Calculated properties

| Compound | Symmetry | Theory | Hyperbolic spectral bandwidth Δ(ħω) [eV] | Average interband contribution to Im(ε) in the 800–2500 nm range |
|---|---|---|---|---|
| Hf-Cu-Zn compound HfCu$_{2}$Zn$_{10}$ | Fmmm | r2SCAN | 0.00 | 46 |
| Ba-Rh-Al compound BaRhAl$_{11}$ | C2/m | r2SCAN | 0.00 | 68 |
| Ca-Ni-Cu-Sn compound Ca$_{2}$Ni$_{3}$CuSn$_{4}$ | P$\bar{4}$m2 | r2SCAN | 0.00 | 29 |
| La$_{2}$Pd$_{6}$Si$_{3}$ (lanthanum palladium silicide) | P$\bar{6}$2m | r2SCAN | 0.00 | 34 |
| Ni-Pd-Al compound NiPd$_{4}$Al$_{5}$ | P4/mmm | r2SCAN | 0.00 | 3.9 |
| Hf-Ni-Zn compound Hf$_{2}$NiZn$_{3}$ | Pmm2 | r2SCAN | 0.00 | 34 |
| Mg-Pd compound Mg$_{3}$Pd$_{4}$ | R$\bar{3}$ | r2SCAN | 0.00 | 37 |
| La-Rh-Ga compound La$_{2}$RhGa$_{5}$ | Cmcm | r2SCAN | 0.00 | 49 |
| Ca-Sn-Bi compound Ca$_{2}$SnBi$_{5}$ | Cmmm | r²SCAN+rVV10 | 0.00 | 56 |
| YMg2Zn9 | R-3m | r2SCAN | 0.00 | 49 |
| La2Pd2Zn15 | R-3m | r2SCAN | 0.00 | 61 |
| Sc-Mg-In compound ScMg$_{2}$In$_{4}$ | Cmmm | r2SCAN | 0.00 | 49 |
| Zn-Ga-Sn compound ZnGaSn | I4mm | r2SCAN | 0.00 | 90 |
| Pd$_{8}$ZnP$_{2}$ (palladium zinc phosphide) | C2/m | r2SCAN | 0.00 | 42 |
| Ni-Pd-Zn compound NiPdZn$_{6}$ | P4/mmm | r2SCAN | 0.00 | 11 |
| Sr-Rh-Zn-Ga compound Sr$_{2}$Rh$_{4}$ZnGa$_{3}$ | P$\bar{4}$m2 | r2SCAN | 0.00 | 40 |
| V-W-Mo compound V$_{3}$WMo | C2/m | r2SCAN | 0.00 | 43 |
| Zr$_{8}$C$_{3}$N$_{3}$S$_{2}$ | P$\bar{3}$m1 | r2SCAN | 0.00 | 41 |
| Mg-Al compound MgAl$_{11}$ | P6/mmm | r2SCAN | 0.00 | 98 |
| Y4PdSeS2 | P2/m | r2SCAN | 0.00 | 23 |
| V$_{2}$CSb | R$\bar{3}$m | r2SCAN | 0.00 | 49 |
| ordered Mg$_{0.5}$Zn$_{0.5}$Pt | I4/mmm | r2SCAN | 0.00 | 14 |
| Y6Mg5In | Cmmm | r2SCAN | 0.00 | 20 |
| Ni$_{2}$Te$_{3}$ (nickel telluride) | R$\bar{3}$c | r2SCAN | 0.00 | 39 |